DFT results

[r2SCAN+rVV10] LiGa5 in P6/mmm: net magnetic moment μ = 0.00 Bohr magnetons per atom
[GW (G0W0@r2SCAN)] Mg40Zn7SnN32 in Imm2, start: r²SCAN: computed band-gap energy = 0.80 eV